Simulation summary

Formula; Symmetry; Method; Fermi-level density of states [per eV per atom]
As1 Ga1 Mn3; #129; r2SCAN meta-GGA; 0.53
Ag1 Cl4 Hg1; #14; r2SCAN+rVV10; 0.193
B1 Nb1 Os1; #51; r2SCAN meta-GGA; 0.438
Co1 Fe1 Ni1 O4; #74; r2SCAN+U; 0.01